First-principles data

r2SCAN+rVV10 gives HgAs2 (P-3m1) a mean atomic volume of 26.9 A^3/atom.
r2SCAN+U+rVV10 predicts that I6 In2 Na1 Ti1 (P1, #1) has a mean atomic volume of 38.1 A^3/atom.
r²SCAN predicts that TlPt(PO4)2 (R-3) has a mean atomic volume of 13.0 A^3/atom.
r²SCAN gives Al1 Fe1 Ti2 (P4/mmm, #123) a mean atomic volume of 14.8 A^3/atom.